Task: estimate the r²SCAN result for ZrRuAl2 (F-43m).
Answer: V/N 16 Å^3/atom

Task: estimate the MS1 result for HfNbSi2As2 (P4mm).
Answer: V/N 17 Å^3/atom